We ran a mean-field microkinetic model on RPBE//rev-vdW-DF2 (worse than guessing on published processes) on thermal ALD of NiSi on Ni/Si-terminated NiSi(111) from Ni(CH2CHCH2)Cp, then SiH4 (doses: 10 Pa for 2 s then 100 Pa for 10 s, with 5 s purges) (remark: this model missed its lab check; the model has no sink for the precursor's carbon, so any that stays limits growth; no growth of NiSi, with solid C favoured; that may be false, as this functional puts deposition too far uphill) and found that its net GPC (Ni, 300 °C) is 0.067 atoms/nm² and its net GPC (Si, 300 °C) is 0.070 atoms/nm².
We ran a mean-field microkinetic model on optB88-vdW//rev-vdW-DF2 (worse than guessing on published processes) on Ni growth on Ni(111) by thermal ALD with Ni(iPr-dad)2 and N₂H₄ pulses, in that order (doses: 10 Pa for 2 s then 100 Pa for 10 s, with 5 s purges, iPr-dad: 1,4-diisopropyl-1,4-diazabutadiene) (remark: this model missed its lab check; the model has no sink for the precursor's carbon, so any that stays limits growth; saturation is unsure, as dense layers rebuild the surface; self-limited growth, with solid C favoured) and found that its net GPC (Ni, 200 °C) is 0.16 atoms/nm².